PdCuS2 (Pmna), at the lattice parameters of PtCuS2 by DFT-r2SCAN → phonon-limited resistivity at 300 K 31 μΩ cm
Sc4N3 (I4/mmm) by DFT-PBEsol → phonon-limited resistivity at 300 K 24 μΩ cm
Ti2NbSn (P4/mmm) by DFT-r2SCAN → phonon-limited resistivity at 300 K 31 μΩ cm
Mo2CoP (Amm2) by DFT-r2SCAN (remark: doubtful) → phonon-limited resistivity at 300 K 59 μΩ cm
Ti2PdN (R3m) by DFT-PBEsol → phonon-limited resistivity at 300 K 43 μΩ cm
Ta3W2Ti (P4/mmm) by DFT-PBEsol → phonon-limited resistivity at 300 K 24 μΩ cm
Y2PtNi (P4/mmm) by DFT-r2SCAN → phonon-limited resistivity at 300 K 11 μΩ cm
NbMo (Cmmm) by DFT-PBEsol → phonon-limited resistivity at 300 K 5 μΩ cm
NbW (Cmmm), at p = 10 GPa by DFT-PBEsol → phonon-limited resistivity at 300 K 4 μΩ cm
Ti2Rh (I4/mmm) by DFT-PBEsol → phonon-limited resistivity at 300 K 10 μΩ cm
Mo3Nb (Cmcm), on the lattice of Ta3Nb by DFT-PBEsol → phonon-limited resistivity at 300 K 7 μΩ cm
Zn3Al (Pm-3m) by DFT-r2SCAN → phonon-limited resistivity at 300 K 4 μΩ cm
BaInGa2Ge (Imm2) by DFT-PBEsol → phonon-limited resistivity at 300 K 26 μΩ cm
HfRhSi2 (Pmn21) by DFT-r2SCAN → phonon-limited resistivity at 300 K 67 μΩ cm
La2Ni3Ga (P-6m2) by DFT-PBEsol → phonon-limited resistivity at 300 K 53 μΩ cm
Ti3Mo5 (Cmmm) by DFT-PBEsol → phonon-limited resistivity at 300 K 21 μΩ cm